Calculated properties

Formula	Space group	Case	Functional	Result
Ca₂Ir₄NiP₃	P4̄m2	neutral missing Ca atom (v_{Ca}), supercell size: 30 atoms	LDA	N(E) within ~0.4 eV of EF 0.576 states/eV per atom
Ruddlesden-Popper Ba2SnO4	I4/mmm	(100) surface, 10.4 Å film	HSE06	theoretical band gap Eg 3.35 eV